First-principles data

ZrTiO4 (Pmn21) (+2.25% shear strain between [100] and [010]) was studied in rigid-ion Morse (force field), where its strain energy equals 0.706 meV per atom and its τ equals 0.522 GPa.
Within PBEsol, rutile tin(IV) oxide ([100] axis strained uniaxially by -1.5%) is found to have a strain energy of 1.013 meV per atom and a stress along the uniaxial loading direction (positive for tension) of -1.569 GPa.
Within r2SCAN, ThPt2Si2 (P4/nmm) (-2% biaxial strain in the (001) plane) (remark: doubtful) is found to have a strain energy of 10.72 meV per atom.
laitakarite (Bi4Se3) ((0001) biaxial strain, ε = +1.6%) was studied in GFN1-xTB (tight binding), where its strain energy equals 2.995 meV per atom and its ⟨σ∥⟩ (tension positive) equals 1.103 GPa.
Within PET-OMat-S+D3(BJ) (machine-learned potential), strontium lanthanum gallate (I4mm, no. 107) ((110) plane strained biaxially by +1.5%, remaining dimensions unchanged) is found to have a strain energy of 6.260 meV per atom and a ⟨σ∥⟩ (tension positive) of 4.793 GPa.
Within PBE, dipotassium tritelluride (Pnma, no. 62) ((001) biaxial strain, ε = +0.75%) is found to have a strain energy of 0.357 meV per atom and a ⟨σ∥⟩ (tension positive) of 0.180 GPa.
O6 Sc3 Y1 (R3, no. 146) ((11-20) biaxial strain, ε = +4.5%) was studied in PBE, where its strain energy equals 35.18 meV per atom and its ⟨σ∥⟩ (tension positive) equals 9.534 GPa.
Ge1 Si3 (Imm2, no. 44) ((010) plane strained biaxially by +1.5%, remaining dimensions unchanged) was studied in PBEsol, where its strain energy equals 6.299 meV per atom and its ⟨σ∥⟩ (tension positive) equals 3.165 GPa.
Within r2SCAN, Bi3 Sb1 Y4 (Pm-3m, no. 221) (sheared by +4.5% between the [110] and [001] axes) (remark: doubtful) is found to have a strain energy of 3.727 meV per atom.
hcp Ru (P63/mmc) (-1% biaxial strain in the (0001) plane) was studied in EAM (force field), where its strain energy equals 6.241 meV per atom and its ⟨σ∥⟩ (tension positive) equals -7.768 GPa.
ScInO3 (R3c) (+0.5% biaxial strain in the (10-10) plane) was studied in RPBE, where its strain energy equals 0.470 meV per atom and its ⟨σ∥⟩ (tension positive) equals 1.140 GPa.
Ba4 O12 Pb1 Sn1 Zr2 (I4/mmm, no. 139) (sheared by +1.12% between the [110] and [001] axes) was studied in SevenNet-l3i5 (machine-learned potential), where its strain energy equals 0.449 meV per atom and its τ equals 0.832 GPa.
Cd1 Mg4 O6 Zn1 (Pm, no. 6) ((001) biaxial strain, ε = +0.5%) was studied in MACE-MPA-0 (machine-learned potential), where its strain energy equals 0.500 meV per atom and its ⟨σ∥⟩ (tension positive) equals 1.521 GPa.
Ti2PbC (P63/mmc) (+0.75% biaxial strain in the (0001) plane) was studied in PET-OMAD-S (machine-learned potential), where its strain energy equals 1.544 meV per atom and its ⟨σ∥⟩ (tension positive) equals 2.155 GPa.
As3 Ga7 In1 P5 (Cm, no. 8) ([010] axis strained uniaxially by +2%) was studied in MACE-MPA-0 (machine-learned potential), where its strain energy equals 2.808 meV per atom and its stress along the uniaxial loading direction (positive for tension) equals 1.973 GPa.
Within PET-MAD-S 1.6+D3(BJ) (machine-learned potential), molybdenum sulfoselenide (P-6m2, no. 187) ((0001) biaxial strain, ε = +1.5%) is found to have a strain energy of 5.711 meV per atom and a ⟨σ∥⟩ (tension positive) of 3.065 GPa.
Ge1 Si3 Ta2 Ti2 (Pmm2, no. 25) ((001) biaxial strain, ε = +1.2%) was studied in MACE-MPA-0 (machine-learned potential), where its strain energy equals 3.165 meV per atom and its ⟨σ∥⟩ (tension positive) equals 2.659 GPa.
Within GFN1-xTB (tight binding), face-centered cubic copper ((110) biaxial strain, ε = -3%) is found to have a strain energy of 4.528 meV per atom and a ⟨σ∥⟩ (tension positive) of -2.322 GPa.
InGaZnO4 (R3m) (+1% biaxial strain in the (0001) plane) was studied in PBEsol, where its strain energy equals 1.757 meV per atom and its ⟨σ∥⟩ (tension positive) equals 2.540 GPa.
Within MACE-MPA-0 (machine-learned potential), cubic perovskite BaMoO3 ((110) biaxial strain, ε = -2%) is found to have a strain energy of 7.905 meV per atom and a ⟨σ∥⟩ (tension positive) of -4.572 GPa.
TiMo2C3 (P-6m2) (+4.5% biaxial strain in the (0001) plane, other dimensions held) was studied in SevenNet-l3i5 (machine-learned potential), where its strain energy equals 87.87 meV per atom and its ⟨σ∥⟩ (tension positive) equals 26.79 GPa.
yttrium monoaluminate (R-3, no. 148) ((0001) biaxial strain, ε = +0.5%) was studied in PET-OMAD-S (machine-learned potential), where its strain energy equals 0.744 meV per atom and its ⟨σ∥⟩ (tension positive) equals 2.087 GPa.
Cu2O (Pn-3m) (+1.5% uniaxial strain along [111]) was studied in MACE-MPA-0+D3(BJ) (machine-learned potential), where its strain energy equals 0.073 meV per atom and its stress along the uniaxial loading direction (positive for tension) equals 0.108 GPa.
Within PET-MAD-S 1.6 (machine-learned potential), monoclinic titanium(II) oxide ((001) plane strained biaxially by -3%, remaining dimensions unchanged) is found to have a strain energy of 31.47 meV per atom and a ⟨σ∥⟩ (tension positive) of -16.99 GPa.